Calculated properties

[HSE06] V_O + NH complex near the a-SiO2/a-InGaZnO4 interface, distance from interface 1 into the amorphous InGaZnO4: 3.3 Å (remark: one site in one model; a metastable level; the passivant doesn't stay bonded at the defect; includes a wider rearrangement of the stack; an unsure charge correction; this method missed its lab check): +4/+3 CTL referenced to the VBM of amorphous InGaZnO4 = 1.53 eV, +3/+2 CTL referenced to the VBM of amorphous InGaZnO4 = 1.35 eV